Computed values

HSE06 on r²SCAN geometries predicts that an In atom (neighbours O at 2.08, 2.08, 2.29 and 2.38 Å; nearest metal Ga at 3.19 Å; 2.04 Å from the defect) with the most spin in its sphere at an O vacancy (charge +1; the missing O was bonded to 2 In and 1 Ga; nearest metals In at 2.0 Å, In at 2.1 Å, Ga at 2.3 Å, Ga at 3.5 Å and In at 3.8 Å) in melt-quenched amorphous InGaZnO4 (quench rate 270 K/ps) (remark: a learned potential made the glass; this form is never the stable one in HSE06) has a s-projected atomic spin population (PAW sphere) of 0.163 electrons, a n_p↑ − n_p↓ within the atomic PAW sphere of 0.080 electrons and a spin-up minus spin-down d occupation in the atom's PAW sphere of 0.006 electrons.